We ran TPSS on Nb2O5 in Pbam, No. 55 (remark: doubtful: it includes the strain energy of another functional's geometry) and found that its energy relative to the I4/mmm structure is -56.18 meV/atom.